## Mg3Zn5S7Se in P3m1, Cd substituting for Zn (site 5 of 5), 1 in 15
hybrid DFT (HSE06) results
theoretical widest gap near the Fermi level: 2.867 eV
theoretical gap between filled and empty levels: 2.867 eV

## monoclinic ZnMoF₆ in C2/m, #12, 2D slab, 2 layers
hybrid DFT (HSE06) results
ionization potential: 7.8 eV

## (101) tetragonal argentic fluoride surface in I4/mcm, #140, 11.1 Å film
r2SCAN-L results
remark: doubtful: the cells may differ in a second way, such as a distortion that only some of them made, so their differences needn't come from the stated change
work function: 6.6 eV

## cubic Pt₃In₈Ga in Pm3̄m, #221, cobalt-for-platinum substitution, 1 in 6
DFT (PBEsol) results
density of states within about 0.4 eV of the Fermi level: 0.408 states/eV per atom